| Crystal | Space group | Theory | Remark | Net magnetic moment [μB/atom] |
|---|---|---|---|---|
| Mn3Cr3Ge2 | P-6m2 | DFT (r2SCAN) | doubtful | 0.53 |
| Ta4Fe2K2O13 | C2/m | DFT (r2SCAN) | - | 0.38 |